DFT results

Formula, Symmetry, Functional, Result
Ni2NbAl, No. 225, DFT-r2SCAN, mass density 7.49 g/cm³; energy of cohesion 5.28 eV atom⁻¹; density of states at the Fermi level 0.54 per eV per atom
CsPb3O6, No. 8, DFT-r2SCAN, V/N 22.2 Å³ per atom
YCu2, P6/mmm, DFT-PBE, shear modulus of elasticity 21.7 GPa; E 60 GPa
MgNi8, P4/mmm, DFT-r2SCAN, magnetic moment 0.57 μB per atom